compound  case  theory  density of states within about 0.2 eV of the Fermi level [states/eV per atom]
MoTe2  two-dimensional structure, +1.5% uniaxial strain in its plane, at right angles to a shortest lattice vector  r²SCAN  0.216